Calculated properties

HSE06 hybrid DFT predicts that monoclinic Ca2HfSb4Zr (space group P2/m) has an average volume per atom of 28.0 Å^3/atom.
rVV10 gives rhombohedral BaBi2S4 (space group R-3m) an E_f of -0.97 eV atom⁻¹.